{"compound": "Zn3AuCu2", "space_group": "P4/mmm", "method": "optB88-vdW", "calculated energy gap [eV]": 0.00}